Computed values

compound, space group, case, measured, functional, remark, E_vac − E_CBM [eV]
Mg2Cd3S4Te, R3m, "(11-20) surface, 4.2 Å film", -, DFT (PBEsol), -, 3.64
Rh2LaB2N, "I4/mmm, #139", "(100) face, 3.9 Å film", -, MS0, -, 3.83
Ba2SiO4, "P2_1/m, #11", "(010) face, 11.4 Å film", -, hybrid DFT (HSE06), -, 1.38
ordered Ga0.5Al0.5P, "P2_1/m, #11", "(001) face, 12.9 Å film", -, DFT (PBEsol), -, 4.00
InSbSeTe2, -, "neutral Se vacancy in a sheet, 35-atom cell", -, hybrid DFT (HSE06), doubtful, 4.49
Zn3Be2SSe4, "I-4m2, #119", "(100) face, 5.7 Å film", -, r2SCAN+rVV10, -, 3.82
BiHgBaRb, "F-43m, #216", "(110) face, 5.9 Å film", -, MS-PBEl, -, 1.72
V2TiBaO8, "P-3m1, #164", "(10-10) face, 9.5 Å film", -, hybrid DFT (HSE06), -, 4.15
WLa2N4, "Fddd, #70", "(010) face, 5.3 Å film", -, hybrid DFT (HSE06), -, 2.89
ZnHg2STe2, "P3m1, #156", "(11-20) face, 4.4 Å film", -, DFT (PBEsol), -, 3.75
ZrSr2O4, "Pbam, #55", "(010) face, 5.1 Å film", -, hybrid DFT (HSE06), -, 1.16
Mg3BN3, "P4/mmm, #123", "(110) face, 10.9 Å film", -, SCAN+rVV10, -, 3.06
ordered Sn0.25Ge0.75, "I-42d, #122", "(110) face, 6.3 Å film, hydrogen-capped", -, hybrid DFT (HSE06), -, 3.21
ordered Mg0.5Cd0.5Te, "Pmn2_1, #31", "(110) face, 11.9 Å film", -, vdW-DF-cx, -, 3.87
ordered MgSe0.5Te0.5, "R-3m, #166", "(11-20) face, 12.1 Å film", -, DFT (PBEsol), -, 3.96
CaBiO2I, Cmcm, "(110) surface, 20.9 Å film", -, r2SCAN+rVV10, -, 2.08
Na2KP, "Fm-3m, #225", "(110) face, 12.7 Å film", -, SCAN+rVV10, -, 2.44
Sb4S2SeTe3, "Cm, #8", "ultrathin sheet, 1 layer", -, PBEsol+D3(BJ), doubtful, 5.19
GaKH2, "Cmcm, #63", "(001) face, 9.0 Å film", -, hybrid DFT (HSE06), -, 2.21
BiCa2F, "P2_1/c, #14", "(100) face, 8.8 Å film", -, BEEF-vdW, -, 2.67
GaIn2As3, "Cmc2_1, #36", "(100) face, 4.1 Å film", -, DFT (r2SCAN), -, 3.40
ordered SnS1.5Se0.5, "C2/m, #12", "ultrathin sheet, 1 layer", -, HSE06+D3, -, 4.96
In3BAs2Sb2, "Cm, #8", "(010) face, 8.4 Å film", -, HISS+SOC, -, 3.86
Bi4ScSbTe9, "Cm, #8", "ultrathin sheet, 2 layers", -, DFT (LDA), doubtful, 4.74
KLiCrO4, I-4, "(100) surface, 13.8 Å film", -, DFT (PBEsol), -, 3.77
Cd2MgS3, "Immm, #71", "(010) face, 10.7 Å film", -, r2SCAN+rVV10, -, 4.10
Cu2O, "P4_32_12, #96", "(101) face, 7.0 Å film", "Cu2O (cuprite, Pn-3m): electron affinity 3.3 eV (approximate)", r2SCAN+D3(BJ)-ATM, "doubtful: the cells may differ in a second way, such as a distortion that only some of them made, so their differences needn't come from the stated change", 4.41
InAuTe2, -, "neutral Te-on-In antisite in a sheet, 32-atom cell", -, vdW-DF-C09, -, 4.38
TlK2Cl3, "Immm, #71", "(001) face, 20.0 Å film", -, r2SCAN+D3(BJ)-ATM, -, 0.93
TiZnO3, "P-1, #2", "(100) face, 9.9 Å film", -, DFT (LDA), -, 3.79
InLiK2As2, "Cmce, #64", "(110) face, 9.9 Å film", -, DFT (r2SCAN), -, 2.54
SrAg2Te2, P-3m1, "(10-11) surface, 14.2 Å film", -, DFT (r2SCAN), -, 2.98